Calculated properties

[r²SCAN+U] YCoF5 [C2/c]: magnetic moment = 0.00 μB/atom
[DFT-r2SCAN] Y13Al2 [P-1]: magnetic moment = 0.00 μB/atom
[r²SCAN+rVV10] TiNb4Te8 [P63/mmc]: magnetic moment = 0.00 μB/atom
[DFT-r2SCAN] BaSrRhO3 [C2/m]: magnetic moment = 0.17 μB/atom
[r²SCAN+U+rVV10] AgCoI4 [I-4]: magnetic moment = 0.36 μB/atom
[DFT-r2SCAN] Yb3TlN [Pm-3m]: magnetic moment = 0.32 μB/atom
[DFT-r2SCAN] FeTi6S12 [C2/m]: magnetic moment = 0.13 μB/atom
[r²SCAN+U+rVV10] RbCo2ScBr8 [C2/m]: magnetic moment = 0.00 μB/atom